[DFT-r2SCAN] HfIr3Ga2 in #123: states at the Fermi level per eV per atom of its element (Hf 5d) = 0.42, states at the Fermi level per eV per atom of its element (Ir 5d) = 0.21, states at the Fermi level per eV per atom of its element (Ga 4s) = 0.011, states at the Fermi level per eV per atom of its element (Ga 4p) = 0.081
[DFT-r2SCAN] Y3Ni4B4C3 in I4/mmm: states at the Fermi level per eV per atom of its element (Y 4d) = 0.31, states at the Fermi level per eV per atom of its element (Ni 3d) = 0.46, states at the Fermi level per eV per atom of its element (B 2p) = 0.15, states at the Fermi level per eV per atom of its element (C 2p) = 0.096
[r2SCAN+rVV10] niobium disulfide in #187: states at the Fermi level per eV per atom of its element (Nb 4d) = 1.11, states at the Fermi level per eV per atom of its element (S 3p) = 0.13
[DFT-r2SCAN] Sc4RhIn12 in #229: states at the Fermi level per eV per atom of its element (Sc 3d) = 0.62, states at the Fermi level per eV per atom of its element (Rh 4d) = 0.28, states at the Fermi level per eV per atom of its element (In 5s) = 0.056, states at the Fermi level per eV per atom of its element (In 5p) = 0.17
[DFT-r2SCAN] ZrNi12Al3 in P4/mmm: states at the Fermi level per eV per atom of its element (Zr 4d) = 0.19, states at the Fermi level per eV per atom of its element (Ni 3d) = 0.65, states at the Fermi level per eV per atom of its element (Al 3p) = 0.13
[DFT-r2SCAN] YPt7Sn2P2 in #139: states at the Fermi level per eV per atom of its element (Y 4d) = 0.12, states at the Fermi level per eV per atom of its element (Pt 5d) = 0.18, states at the Fermi level per eV per atom of its element (Sn 5s) = 0.082, states at the Fermi level per eV per atom of its element (Sn 5p) = 0.41, states at the Fermi level per eV per atom of its element (P 3p) = 0.29
[DFT-r2SCAN] CaAu2Zn10 in #69: states at the Fermi level per eV per atom of its element (Ca 3d) = 0.81, states at the Fermi level per eV per atom of its element (Au 5d) = 0.077, states at the Fermi level per eV per atom of its element (Zn 3d) = 0.007
[r2SCAN+rVV10] SrBi3 in Pm-3m: states at the Fermi level per eV per atom of its element (Sr 4d) = 0.22, states at the Fermi level per eV per atom of its element (Bi 6s) = 0.033, states at the Fermi level per eV per atom of its element (Bi 6p) = 0.43
[DFT-r2SCAN] Sr2Cu4Ga3Sn in #115: states at the Fermi level per eV per atom of its element (Sr 4d) = 0.51, states at the Fermi level per eV per atom of its element (Cu 3d) = 0.11, states at the Fermi level per eV per atom of its element (Ga 4s) = 0.051, states at the Fermi level per eV per atom of its element (Ga 4p) = 0.62, states at the Fermi level per eV per atom of its element (Sn 5s) = 0.049, states at the Fermi level per eV per atom of its element (Sn 5p) = 0.32
[DFT-r2SCAN] TaNb2Sn in P4/mmm: states at the Fermi level per eV per atom of its element (Ta 5d) = 0.49, states at the Fermi level per eV per atom of its element (Nb 4d) = 0.91, states at the Fermi level per eV per atom of its element (Sn 5s) = 0.029, states at the Fermi level per eV per atom of its element (Sn 5p) = 0.090
[DFT-r2SCAN] Ca2Cu2Si in #15: states at the Fermi level per eV per atom of its element (Ca 3d) = 0.28, states at the Fermi level per eV per atom of its element (Cu 3d) = 0.045, states at the Fermi level per eV per atom of its element (Si 3p) = 0.17
[DFT-r2SCAN] RuRhPdPt in #99: states at the Fermi level per eV per atom of its element (Ru 4d) = 1.07, states at the Fermi level per eV per atom of its element (Rh 4d) = 0.95, states at the Fermi level per eV per atom of its element (Pd 4d) = 0.79, states at the Fermi level per eV per atom of its element (Pt 5d) = 0.58
[DFT-r2SCAN] Au2ZrGa in #225: states at the Fermi level per eV per atom of its element (Au 5d) = 0.063, states at the Fermi level per eV per atom of its element (Zr 4d) = 0.58, states at the Fermi level per eV per atom of its element (Ga 4s) = 0.060, states at the Fermi level per eV per atom of its element (Ga 4p) = 0.23
[DFT-r2SCAN] MgTi2Pd3 in #123: states at the Fermi level per eV per atom of its element (Ti 3d) = 1.40, states at the Fermi level per eV per atom of its element (Pd 4d) = 0.28
[DFT-r2SCAN] ZrOsAs in #189: states at the Fermi level per eV per atom of its element (Zr 4d) = 0.90, states at the Fermi level per eV per atom of its element (Os 5d) = 0.84, states at the Fermi level per eV per atom of its element (As 4s) = 0.038, states at the Fermi level per eV per atom of its element (As 4p) = 0.18
[DFT-r2SCAN] Ti3ZnO in #63: states at the Fermi level per eV per atom of its element (Ti 3d) = 0.92, states at the Fermi level per eV per atom of its element (Zn 3d) = 0.030, states at the Fermi level per eV per atom of its element (O 2p) = 0.030
[DFT-r2SCAN] Ta2MoSi2 in P4/mbm: states at the Fermi level per eV per atom of its element (Ta 5d) = 0.65, states at the Fermi level per eV per atom of its element (Mo 4d) = 0.94, states at the Fermi level per eV per atom of its element (Si 3p) = 0.069
[DFT-r2SCAN] Sc3Au5 in P-62m: states at the Fermi level per eV per atom of its element (Sc 3d) = 0.90, states at the Fermi level per eV per atom of its element (Au 5d) = 0.082
[r2SCAN+rVV10] AgSb2Te3 in #71: states at the Fermi level per eV per atom of its element (Ag 4d) = 0.026, states at the Fermi level per eV per atom of its element (Sb 5s) = 0.026, states at the Fermi level per eV per atom of its element (Sb 5p) = 0.69, states at the Fermi level per eV per atom of its element (Te 5s) = 0.041, states at the Fermi level per eV per atom of its element (Te 5p) = 0.21
[DFT-r2SCAN] BaCu6Sn2 in #123: states at the Fermi level per eV per atom of its element (Ba 5d) = 0.46, states at the Fermi level per eV per atom of its element (Cu 3d) = 0.10, states at the Fermi level per eV per atom of its element (Sn 5s) = 0.054, states at the Fermi level per eV per atom of its element (Sn 5p) = 0.52
[DFT-r2SCAN] SrAg4Au2 in #65: states at the Fermi level per eV per atom of its element (Sr 4d) = 0.44, states at the Fermi level per eV per atom of its element (Ag 4d) = 0.038, states at the Fermi level per eV per atom of its element (Au 5d) = 0.054
[DFT-r2SCAN] YPd2Sb in Fm-3m: states at the Fermi level per eV per atom of its element (Y 4d) = 0.45, states at the Fermi level per eV per atom of its element (Pd 4d) = 0.15, states at the Fermi level per eV per atom of its element (Sb 5s) = 0.041, states at the Fermi level per eV per atom of its element (Sb 5p) = 0.17
[DFT-r2SCAN] Y3PdAl3Si2 in #189: states at the Fermi level per eV per atom of its element (Y 4d) = 0.53, states at the Fermi level per eV per atom of its element (Pd 4d) = 0.27, states at the Fermi level per eV per atom of its element (Al 3p) = 0.25, states at the Fermi level per eV per atom of its element (Si 3p) = 0.17
[r2SCAN+rVV10] zirconium tritelluride in #63: states at the Fermi level per eV per atom of its element (Zr 4d) = 0.19, states at the Fermi level per eV per atom of its element (Te 5s) = 0.013, states at the Fermi level per eV per atom of its element (Te 5p) = 0.28